First-principles data

| crystal | space group | functional | computed energy band gap [eV] |
|---|---|---|---|
| CsGeTe2 | P2_1/c, monoclinic | G0W0 with spin-orbit coupling | 1.6 |